Task: estimate the SevenNet-l3i5 (machine-learned potential) result for VSn (space group P6/mmm, hexagonal) (biaxially strained by -2% in the (10-10) plane).
Answer: total energy per atom referenced to zero strain 8.845 meV per atom and half-trace of the in-plane stress tensor (compression negative) -3.611 GPa

Task: estimate the DFT-PBEsol result for Y3GaO6 (space group Cmc21) (-1% biaxial strain in the (001) plane).
Answer: total energy per atom referenced to zero strain 2.576 meV per atom and half-trace of the in-plane stress tensor (compression negative) -2.949 GPa

Task: estimate the DFT-PBEsol result for Hg3SSe2 (space group P3m1, trigonal) (ε_[0001] = +2%, uniaxial).
Answer: total energy per atom referenced to zero strain 2.106 meV per atom and stress along the uniaxial loading direction (positive for tension) 1.252 GPa

Task: estimate the GFN1-xTB (tight binding) result for V3WCN2 (space group Imm2, orthorhombic) (biaxially strained by +2.4% in the (010) plane).
Answer: total energy per atom referenced to zero strain 17.84 meV per atom and half-trace of the in-plane stress tensor (compression negative) 11.48 GPa

Q: What does r²SCAN+D3(BJ) give for C10H8Br2F2Sb2Pt (space group P-1) (+1% biaxial strain in the (100) plane)?
A: The total energy per atom referenced to zero strain is 0.224 meV per atom and the half-trace of the in-plane stress tensor (compression negative) is 0.261 GPa.

Task: estimate the DFT-PBEsol result for a sheet of SnZnSe2 (+1.2% biaxial strain in its plane).
Answer: total energy per atom referenced to zero strain 2.036 meV per atom and mean in-plane 2D stress (positive = tensile) 0.890 N/m

Q: What does DFT-r2SCAN give for strontium dioxide (space group I4/mmm, tetragonal) (ε_[100] = +2%, uniaxial)?
A: The total energy per atom referenced to zero strain is 2.525 meV per atom and the stress along the uniaxial loading direction (positive for tension) is 2.877 GPa.

Task: estimate the non-SCC DFTB+LJ (tight binding) result for Chevrel-phase Mo3S4 ([11-20], [0001] shear strain component = +1.5%) (remark: doubtful: it relaxed to a cell whose proportions differ from the given one's by over 8%).
Answer: total energy per atom referenced to zero strain 1.419 meV per atom and shear stress component 1.391 GPa

Task: estimate the MACE-MPA-0 (machine-learned potential) result for MnCo5Tl6 (space group Cmmm) (+2% biaxial strain in the (001) plane, other dimensions held).
Answer: total energy per atom referenced to zero strain 8.052 meV per atom and half-trace of the in-plane stress tensor (compression negative) 3.541 GPa

Task: estimate the PET-MAD-S 1.6+D3(BJ) (machine-learned potential) result for C8H10N2O6 (space group P1, triclinic) (ε_[100] = +1.2%, uniaxial).
Answer: total energy per atom referenced to zero strain 0.061 meV per atom and stress along the uniaxial loading direction (positive for tension) 0.182 GPa

Q: What does PET-OMAD-S (machine-learned potential) give for YFeGa (space group P4/nmm) (+2% biaxial strain in the (110) plane)?
A: The total energy per atom referenced to zero strain is 6.858 meV per atom and the half-trace of the in-plane stress tensor (compression negative) is 2.960 GPa.

Task: estimate the DFT-r2SCAN result for CdHgSSe (space group P3m1, trigonal) ((0001) plane strained biaxially by -2.4%, remaining dimensions unchanged).
Answer: total energy per atom referenced to zero strain 13.41 meV per atom and half-trace of the in-plane stress tensor (compression negative) -3.257 GPa

Q: What does PET-MAD-S 1.6 (machine-learned potential) give for NbW5Mo (space group Fmm2, orthorhombic) ((001) plane strained biaxially by +2.25%, remaining dimensions unchanged)?
A: The total energy per atom referenced to zero strain is 24.28 meV per atom and the half-trace of the in-plane stress tensor (compression negative) is 10.24 GPa.

Q: What does DFT-r2SCAN give for CaOF (space group C2/m) (+3.6% biaxial strain in the (001) plane, other dimensions held) (remark: doubtful: two programs disagree under PBEsol)?
A: The total energy per atom referenced to zero strain is 20.76 meV per atom.

Task: estimate the DFT-PBEsol result for CsPbBr3 (space group Cmcm) (+2% uniaxial strain along [100]).
Answer: total energy per atom referenced to zero strain 0.921 meV per atom and stress along the uniaxial loading direction (positive for tension) 0.405 GPa

Q: What does PET-OMat-S (machine-learned potential) give for V3Mn2ReCo3Pt3 (space group P-1) (-0.75% biaxial strain in the (100) plane)?
A: The total energy per atom referenced to zero strain is 1.560 meV per atom and the half-trace of the in-plane stress tensor (compression negative) is -2.914 GPa.

Q: What does r²SCAN+D3(BJ)-ATM give for Si2C3 (space group Imma) (+2.4% biaxial strain in the (010) plane, other dimensions held)?
A: The total energy per atom referenced to zero strain is 23.85 meV per atom and the half-trace of the in-plane stress tensor (compression negative) is 13.63 GPa.

Q: What does DFT-r2SCAN give for distrontium stannate (space group P4_2/ncm, tetragonal) (biaxially strained by +2.4% in the (001) plane)?
A: The total energy per atom referenced to zero strain is 8.959 meV per atom and the half-trace of the in-plane stress tensor (compression negative) is 4.026 GPa.

Task: estimate the r²SCAN+D3(BJ) result for zirconium pentatelluride (space group Cmcm, orthorhombic) (biaxially strained by -2% in the (001) plane).
Answer: total energy per atom referenced to zero strain 5.093 meV per atom and half-trace of the in-plane stress tensor (compression negative) -1.158 GPa

Q: What does DFT-PBEsol give for copper silver sulfide (space group Cmcm, orthorhombic) (biaxially strained by -1% in the (001) plane)?
A: The total energy per atom referenced to zero strain is 1.997 meV per atom and the half-trace of the in-plane stress tensor (compression negative) is -1.749 GPa.

Task: estimate the SevenNet-l3i5 (machine-learned potential) result for AlB2-type chromium diboride (ε_[0001] = -0.5%, uniaxial).
Answer: total energy per atom referenced to zero strain 0.187 meV per atom and stress along the uniaxial loading direction (positive for tension) -1.549 GPa

Task: estimate the r²SCAN+D3(BJ) result for SiF4 (space group C2/c) (+1% biaxial strain in the (001) plane).
Answer: total energy per atom referenced to zero strain 0.179 meV per atom and half-trace of the in-plane stress tensor (compression negative) 0.212 GPa

Task: estimate the CHGNet 0.3.0 (machine-learned potential) result for wolframite-type indium orthovanadate ((100) plane strained biaxially by +2%, remaining dimensions unchanged).
Answer: total energy per atom referenced to zero strain 7.291 meV per atom and half-trace of the in-plane stress tensor (compression negative) 4.886 GPa

Q: What does PET-OMat-S+D3(BJ) (machine-learned potential) give for InGaPSb (space group P2221) (+3% biaxial strain in the (001) plane, other dimensions held)?
A: The total energy per atom referenced to zero strain is 17.71 meV per atom and the half-trace of the in-plane stress tensor (compression negative) is 3.252 GPa.